{"formula": "AgCuS", "sg": "Cmcm", "case": "neutral Ag vacancy, 24-atom cell, from the pure elements", "xc": "PBEsol+D3(BJ)", "remark": "doubtful: it includes the strain energy of another functional's geometry", "defect formation energy [eV]": 0.4}
{"formula": "Ag2S3", "sg": "Fdd2", "case": "(100) surface, 15.0 Å film", "xc": "r²SCAN", "specific surface energy [J/m2]": 0.5}
{"formula": "Ba3Ni2O6", "sg": "I4/mmm", "case": "(101) surface, 3.8 Å film", "xc": "r²SCAN", "magnetic moment [μB/atom]": 0.2}
{"formula": "Mg2Cu3Zn", "sg": "P63/mmc", "xc": "SG4", "DOS within ~0.4 eV of E_F [states/eV per atom]": 0.348}